First-principles data

When In(C$_{2}$H$_{3}$N$_{3}$)(H$_{2}$O)$_{5}$³⁺ (aq) (octahedral, singlet, ligand bound by 1 ring N, protonated at ring N; ligand, in any protonation state: 1,2,4-triazole) is calculated with B3LYP-D4/C-PCM with no outer waters, the max. harmonic vib. freq. is 3791 cm^-1.
We ran ωB97X-D3(BJ) on the silylation channel of the gas-phase Ta(CH$_{3}$)$_{3}$Cl$_{2}$ + SiH$_{4}$ reaction leading to Ta(SiH$_{3}$)(CH$_{3}$)$_{2}$Cl$_{2}$ + CH$_{4}$ and found that its r(Ta–C) of the reacting bond in the first reactant is 2.14 Å, its Ta–C Mayer bond order in the first reactant (reacting bond) is 1.10, its net charge on the Ta atom in reactant 1 by Hirshfeld partitioning is 0.68 e, its H–Si interatomic distance for the bond undergoing reaction in the second reactant is 1.48 Å and its MBO(H–Si) for the reacting bond in the second reactant is 0.96.
We ran r2SCAN on layered hexagonal (held flat) Al0.75Sc0.25N with La on 16.7% of the cation sites (clamped to the wurtzite phase's (0001) plane at 0% biaxial strain, one quasi-random Al28Sc12La8N48 cell) (remark: not checked against measurements) and found that its a lattice parameter is 3.370 Å and its c-axis lattice parameter is 5.035 Å.
We ran optB88-vdW//PBE0-D3(BJ) on the gas-phase reaction Ta(N(CH3)2)5 → TaH(N(CH3)2)4 + CH3NCH2 (remark: the same calculation in ωB97M-V missed its lab check on main-group barriers; the saddle lies below the separated products) and found that its Eyring activation enthalpy at 298 K (single step) is 142.9 kJ/mol.